First-principles data

SnGe3O4 in R3 by HSE => calculated bandgap 2.56 eV
cubic NaLiTe in F-43m by HSE => calculated bandgap 3.31 eV
cubic HfCo2In in Fm-3m by HSE => calculated bandgap 0.00 eV
monoclinic Na2Ga2OSe3 in C2, +0.5% uniaxial deformation along [010] by HSE => calculated bandgap 2.75 eV
monoclinic Na3Ag2AuF6 in C2/m by SCAN0 => calculated bandgap 4.38 eV
chalcopyrite MgSnP2 by HSE => calculated bandgap 2.14 eV
rocksalt barium telluride in Fm-3m, under 2 GPa pressure by GW (G0W0 from PBE) => calculated bandgap 2.30 eV
rhombohedral MgAl2HfO6 in R3 by DD-RSH-CAM => calculated bandgap 8.63 eV
LaSc2NO2 in P-3m1 by HISS => calculated bandgap 0.00 eV
TiNbCN in P-3m1 by optB88-vdW => calculated bandgap 0.00 eV
triclinic CoSnCl4F2 in P-1 by HSEsol => calculated bandgap 3.49 eV
trigonal Mo3RuN4 in P-3m1 by DFT-LDA => calculated bandgap 0.00 eV
cubic Hf2PdAu in Fm-3m by GGA-PBEsol => calculated bandgap 0.00 eV
orthorhombic HgAs2 in Pna21 by HISS => calculated bandgap 1.20 eV
monoclinic ordered Hg0.5Zn0.5S0.25Te0.75 in Pm by HSE => calculated bandgap 0.28 eV
brookite titania, -0.8% uniaxial deformation along [001] by HSE => calculated bandgap 3.87 eV [measured: unstrained TiO2 (brookite, Pbca): band gap 3.2 eV (direct)]